- ferroelectric orthorhombic hafnium oxide, C-C pair (CO–CO), charge +1, spin 1/2, on the O site with 4 Hf at a mean 2.18 Å and the O site with 4 Hf at a mean 2.18 Å, about C1 symmetry, nucleus: O with 4 Hf at 2.11 to 2.33 Å, 3.48 Å from the atom with the most spin: r2SCAN on HSE06 geometries (remark: the electron may be partly the host's own) quadrupole coupling eQVzz/h of ¹⁷O -1.33 MHz, net spin on the atom (in its Voronoi cell) 0.028 electrons
- p(2×2) asymmetric-dimer phase of clean Si$_{0.5}$Ge$_{0.5}$(100), Al atom (bonded to 2 C and Cl, and to Ge of the surface) of intact adsorbed AlMe2Cl, θ = 0.82 nm⁻²: r2SCAN+rVV10 (remark: one random arrangement of the alloy; at best metastable, as a reacted form is lower) shortest bond length Al-C 1.95 Å, longest bond length Al-C 1.96 Å, bond length Al-Cl 2.45 Å, bond length Al-Ge (to the surface) 2.54 Å, height above the adsorbate-free surface's top heavy atom 1.8 Å
- reaction Ir(MeCp)(cod)* → Ir(cyclo[C(CH2)CHCHCHCH])(cod)* + H* on Ir(211) precovered with 1.1 (MeCp) per nm², 1.82 nm² cell, cod: 1,5-cyclooctadiene: harmonic transition-state theory on RPBE//rev-vdW-DF2 (remark: may be too fast, as any rise to the separated fragments isn't counted) log10 of the reaction probability per collision from the gas (300 °C, if the layer doesn't block it) -9.5
- aluminum arsenide (AlAs) in #216, shear plane (110), shear direction [001], remaining stresses zero: RPBE (remark: not checked against measurements; the crystal gives way abruptly) engineering shear strain at the peak stress 29.8 %
- C_O point defect close to the interface of amorphous SiO$_2$ on amorphous InGaZnO$_4$, a-InGaZnO$_4$ side of interface 2, d = 6.4 Å: TASK (remark: one site in one model; includes a wider rearrangement of the stack; an unsure charge correction; its depth differs with its charge; the same calculation in HSE06 missed its lab check) transition level above valence band of amorphous InGaZnO4 (+6/+4) 1.38 eV
- formation of ScBr$_2$* and Br* from ScBr$_3$* on the Al/Sc-terminated Al$_3$Sc(111) slab with Al preadsorbed at an areal density of 16.4 nm⁻², slab cell with a surface area of 1.16 nm²: optB88-vdW//rev-vdW-DF2 (remark: the same calculation in rev-vdW-DF2 missed its lab check on clean surfaces' barriers; the surface itself rearranges; the barrier may be too high, as the path starts above the reactants' lowest state) activation barrier from the adsorbed reactant 1.14 eV
- Sn(OH)$_3$-NHSn(OH)$_3$ + HF$_2$⁻ reaction in water (Sn–N cleavage, cluster model of an oxidized Sn nitride surface), 3 additional explicit H₂O, etchant at 1 mol L⁻¹, path starting with binding of the new group at the metal center: r2SCAN-D4/SMD//B3LYP-D4 (remark: this method missed its lab check; the metal has fewer neighbors than in many solids, so may react far more easily than its film; the metal may hold too few waters; ωB97M-V's barriers on metals are below measured ones; forms with a further bridge, which can be much lower, were left out) Gibbs energy barrier at 25 °C (largest rise from the reactants or any minimum reached first) 75.3 kJ/mol, log10 of the Eyring rate per bond in s⁻¹ (25 °C, 1 mol/L of etchant) -0.4
- a single Ru adatom on Ta(110) with Mn in a quarter of its top layer: transition-state theory on r2SCAN+rVV10 with PBEsol's prefactor (remark: not checked against measurements; a lower route may have been missed; the program warned about an electronic state; the clean slab's structure differs between functionals; the added element's arrangement is assumed; the prefactor is assumed, and may be tenfold off) rate per path of exchange with a surface atom (25 °C) 7.7e-05 s⁻¹, rate per path of exchange with a surface atom (100 °C) 0.17 s⁻¹, rate per path of exchange with a surface atom (250 °C) 1100 s⁻¹, rate per path of exchange with a surface atom (400 °C) 140000 s⁻¹
- gas-phase reaction of ZrCl$_4$ with HN(CH$_3$)$_2$ to form Zr(N(CH$_3$)$_2$)Cl$_3$ by proton transfer and HCl elimination: transition-state theory with Eckart tunneling on ωB97M-V//ωB97X-D3(BJ) (remark: this method missed its lab check on rates) log10 of the reaction probability per collision (100 °C, high-pressure limit) -12.2, log10 of the reaction probability per collision (200 °C, high-pressure limit) -10.5, log10 of the reaction probability per collision (300 °C, high-pressure limit) -9.4, log10 of the reaction probability per collision (400 °C, high-pressure limit) -8.7
- α-cristobalite SiO$_2$(101) with a single-silanol surface concentration of 4.9 × 10¹⁴ cm⁻², reaction O-AlMe(OiPr)* + NH2 → O-AlMe(OCMe2)* + NH3 (hydrogen abstraction by a radical; following O-H* + AlMe2(OiPr) → O-AlMe(OiPr)* + CH4; the grafted Al is bonded to one O and one OH of the surface), A$_{cell}$ = 1.63 nm²: RPBE//r2SCAN+rVV10 (remark: not checked against measurements; depends by tenths of an eV on whether the radical is hydrogen-bonded; depends on whether the radical takes a hydrogen bond; the saddle may be that of another motion) activation barrier (from the adsorbed state) 0.02 eV, transition-state energy (relative to the separated reactants) -0.36 eV
- zircon-type hafnium silicate, Ti-vacancy pair (TiHf–VHf), charge -1, spin 1/2, about C1 symmetry, nucleus: O with 1 Si at 1.58 Å and 1 Hf at 2.00 Å, 2.9 Å from the atom with the most spin: HSE (remark: this charge is never the stable one) net p spin on the atom (in its PAW sphere) 0.020 electrons
- rutile tin dioxide in #136, In-N pair (InSn–NO), charge +3, spin 1/2, about C1 symmetry, nucleus: O with 1 N at 1.36 Å and 2 Sn at 2.24 Å, 1.36 Å from the atom with the most spin: PBEsol on HSE06 geometries isotropic ¹⁷O hyperfine coupling a -3.12 MHz, axial ¹⁷O hyperfine coupling b (A∥ = a + 2b) -15.3 MHz, quadrupole coupling eQVzz/h of ¹⁷O -11.5 MHz, net spin on the atom (in its Voronoi cell) 0.093 electrons
- hydrogen interstitial defect in amorphous In-Hf-Zn oxide of metal composition In:Hf:Zn = 3:1:2, E$_F$ − E$_{CBM}$ = 0, Δμ = 0 with respect to ½H$_2$: r²SCAN (remark: a learned potential made the glass; the activation energy is too high, to judge by measurements on In-Ga-Zn oxides) standard deviation over samples of the lowest formation energy plus long-range migration barrier (charge +1) 0.08 eV
- the gas-phase silylation Ti(CH3CH(CH3)O)4 + Si2H6 → Ti(CH3CH(CH3)O)3(SiH3) + SiH3OCH(CH3)2: ωB97M-V//ωB97X-D3(BJ) (remark: not checked against measurements) reaction enthalpy at 298 K 43.4 kJ/mol, Gibbs energy of reaction at 100 °C and 1 bar 30.8 kJ/mol, Gibbs energy of reaction at 200 °C and 1 bar 27.5 kJ/mol, Gibbs energy of reaction at 300 °C and 1 bar 24.1 kJ/mol, Gibbs energy of reaction at 400 °C and 1 bar 20.8 kJ/mol
- Si–N bond-breaking step in the wet etching of SiCN (modeled by the Si(CH$_3$)(OH)$_2$-NHSiH$_3$ cluster) by aqueous HF with HCl, reactants plus 3 explicit H2O, preformed etchant complex conc. 1 M, associative mechanism: ωB97M-V/SMD//B3LYP-D4 (remark: this method missed its lab check; ωB97M-V's Si-N barriers are far below those from measured etch rates) Gibbs energy barrier at 25 °C (largest rise from the reactants or any minimum reached first) 23.2 kJ/mol, log10 of the Eyring rate per bond in s⁻¹ (25 °C, 1 mol/L of preassociated etchant) 8.7
- Si(111), with one OH on each top Si atom, band of the Mo-O stretch of O bonded to Mo and Si (mixed with the Si-O stretch of O bonded to Mo and Si; bend of OH bonded to Si; one mode per cell) at the reacting site after the step O-H* + MoO2Cl2 → O-MoO2Cl* + HCl, 1.2 nm² cell: r2SCAN+rVV10 (remark: an idealized termination; the product may have lower forms) mean length of the stretching bonds 1.817 Å, Cartesian force constant between the bond's two atoms (along the bond) 27.1 eV/Å², share of the named motion in the band 34 %
- a bilayer of α-In2Se3-type Al2Se3 (fourfold side down) in AbBcA AbBcA stacking, sites lettered from the bottom, anions in capitals: optB86b-vdW (remark: not checked against measurements; rough, as the gap is nearly or fully closed; sensitive to the choice of valence shells) energy relative to AbBcA BcCaB stacking 75.36 meV per unit cell, interlayer spacing between the facing atomic planes 3.875 Å
- nitrogen vacancy with an added hydrogen atom near the interface of SiO$_2$ deposited on the polar faces of GaN, 5.9 Å inside GaN from interface 2, SiO$_2$/GaN on the (000-1) N face: HSE (remark: one site in one model; the passivant doesn't stay bonded at the defect; an unsure charge correction; its depth differs with its charge; this method missed its lab check) transition level above valence band of GaN (+4/+2) 0.32 eV
- N$_2$ adsorbed on the Mo(110) surface at an ethylbenzene precoverage of 1.7 nm⁻², 1.75 nm² cell, PhEt: ethylbenzene: rev-vdW-DF2 (remark: the search may have missed a lower arrangement of the layer) net Bader charge on the adsorbate -1.48 e, work function change on adsorption -0.04 eV, highest harmonic wavenumber of the adsorbate 1060 cm-1
- hydrogen-free a-SiOC containing 9 at.% carbon (Si$_{42}$C$_{10}$O$_{64}$ cell), reaction Si-C + H2S → Si-SH + H-C of one molecule with one Si-C bond, at a representative 1.88 Å Si–C bond, with the attacked Si coordinated by 2 O and 2 C, and the leaving C by 4 Si at 87°, 109° and 139° to that bond: r2SCAN+rVV10 (remark: this method missed its lab check on reaction energies; the glass is a bond-switching model) free energy of reaction (each gas at 1 bar, 25 °C) 1.90 eV, free energy of reaction (each gas at 1 bar, 400 °C) 2.56 eV, free energy of reaction (each gas at 1 bar, 900 °C) 3.40 eV
- amorphous InGaZnO4 (cooled at 3 K/ps), O atom (of a hydroxyl; neighbours Ga at 1.84 Å (which has 4 O), In at 2.12 Å (5 O); H at 1.004 Å; 1.0 Å from the defect) at interstitial H (charge +1; as a hydroxyl; nearest metals Ga at 2.4 Å, In at 2.6 Å, Zn at 2.7 Å, Zn at 2.7 Å and Ga at 2.9 Å), 1 eV broadening, energy scale calibrated to ZnO's measured peak: r2SCAN with half a core hole (remark: not checked against measurements; a learned potential made the glass) peak cross-section of the O K-edge absorption (1st of 2 peaks) 0.92 Mb, peak cross-section of the O K-edge absorption (2nd of 2 peaks) 1.55 Mb
- TiN in Fm-3m, cleavage through a sheet of F on N sites in the (100) plane, 2.79 F per nm² or 1 per 4 primitive cells of the plane, neutral cell, cut between atomic planes 2.12 Å apart, with Ti and N outermost on both sides: RPBE on rescaled r2SCAN geometries (remark: not checked against measurements) change in the rigid work of separation per F atom (from the pure crystal's) -0.61 eV, peak traction (in rigid separation, estimated at r2SCAN's peak opening) 24.0 GPa, relative change in the peak traction (from the pure crystal's, estimated at r2SCAN's peak opening) -10.8 %
- amorphous In-Ga-Zn oxide (In:Ga:Zn = 10:1:1), O atom (bonded to 3 In and 1 Ga; 3.33 Å from the defect) at an O vacancy with one H 3.3 Å away (charge -1; as H on metal; the missing O was bonded to 2 Ga and 1 Zn; the metals nearest to the vacant site are Ga at 1.6 Å, In at 2.0 Å, Ga at 2.2 Å, Zn at 3.3 Å and In at 3.7 Å): r²SCAN (remark: such values missed their lab check; a learned potential made the glass; it may ionize in a larger cell; metals trap two of the electrons, and in HSE06 such forms are almost never as stable as charge +1; includes a lasting rearrangement of the glass) quadrupole coupling C_Q of ¹⁷O -2.24 MHz, field-gradient asymmetry η 0.46
- O dangling bond (backed by one Si) with added CH3 near the interface of SiO2 on the polar faces of 4H-SiC, depth 3.3 Å in a-SiO$_2$ from interface 1, on Si-face 4H-SiC (0001): TASK (remark: one site in one model; shallow levels aren't counted; a lower structure may be missing) stable charge with the Fermi level at the VBM of 4H-SiC 2 e, stable charge with the Fermi level at the CBM of 4H-SiC 0.00 e
- SiH3 adsorbed on Si-terminated NbSi2(10-12) precovered with 13.7 Si per nm², 1.53 nm² cell: r2SCAN+rVV10//rev-vdW-DF2 (remark: the same calculation in rev-vdW-DF2 missed its lab check on clean surfaces; the layer has a lower arrangement that the search missed) formation energy (against SiH4(g) and H2(g)) -0.76 eV, change in adsorption energy from the clean surface (positive if weaker) 0.22 eV
- gas-phase reaction Mg(OtBu)2 + NH3 → Mg(NH2)(OtBu) + tBuOH: ωB97M-V//PBE0-D3(BJ) (remark: not checked against measurements) Gibbs energy of reaction at 298 K and 1 bar 44 kJ/mol, Gibbs energy of reaction at 500 K and 1 bar 32 kJ/mol, Gibbs energy of reaction at 700 K and 1 bar 19 kJ/mol
- reaction RhCl(CO)2* → RhCl(CO)* + CO* on Si-terminated MnP-type RhSi(011) (axes b < a < c) precovered with 20.2 Rh per nm², slab cell with a surface area of 1.58 nm²: RPBE//rev-vdW-DF2 (remark: the surface itself rearranges) energy of the transition state relative to the gas-phase reactant -3.04 eV
- gaseous GaMe2(OSiH3), name: dimethyl(siloxo)gallium: binary-encounter-Bethe (BEB) theory on Hartree-Fock orbitals with an ωB97M-V threshold (remark: this method missed its lab check) peak total electron-impact ionization cross section 13.9 Å²
- amorphous InGaZnO_x (In/Ga/Zn molar ratio 3/1/2), In atom (bonded to 6 O; 3.77 Å from the defect) at an O vacancy (charge +2; the missing O was bonded to 1 In, 1 Ga and 1 Zn; nearest metals Zn at 1.8 Å, Ga at 2.0 Å, In at 2.6 Å, In at 3.3 Å and In at 3.4 Å): r²SCAN (remark: such values missed their lab check, which had only other elements; a learned potential made the glass; the structure isn't a minimum in HSE06) quadrupole coupling C_Q of ¹¹⁵In 219 MHz, field-gradient asymmetry η 0.50
- MoB-type tungsten monoboride: RPBE + Boltzmann transport (remark: the same calculation in r2SCAN missed its lab check) phonon-limited resistivity at 673 K (along a) 38.7 μΩ cm, phonon-limited resistivity at 673 K (along c) 54.6 μΩ cm, phonon-limited resistivity at 673 K (averaged over directions) 42.9 μΩ cm
- TiAlN$_2$ in #141, interstitial P atom (P$_{\mathrm{i}}$), another low-energy site, P kicks out an N and takes its site, P next to 3 Al, 3 Ti and 2 N, host N displaced off lattice sites, 0.08 Å from the nearest ideal N site: r²SCAN (remark: not checked against measurements; the small cell strains the interstitial, raising its energy) relative energy (above r2SCAN's most stable site, which has P next to 3 Al and 3 Ti and 2 N, host N displaced off the lattice sites; without zero-point energy) 0.11 eV
- amorphous Ga-Zn oxide (Ga:Zn = 1:2), Zn atom (bonded to 4 O; 3.84 Å from the defect) at an O vacancy holding two H (charge 0; as two H on metals; the missing O was bonded to 1 Ga and 3 Zn; nearest metals Ga at 1.7 Å, Zn at 2.2 Å, Zn at 2.4 Å, Zn at 2.5 Å and Zn at 3.3 Å): r²SCAN (remark: not checked against measurements; a learned potential made the glass; includes a lasting rearrangement of the glass; with the core hole its sign may differ) initial-state Zn 1s binding-energy shift (relative to its element's mean in the defect-free film) 0.07 eV, initial-state Zn 1s binding-energy shift (relative to the same atom without the defect) -0.03 eV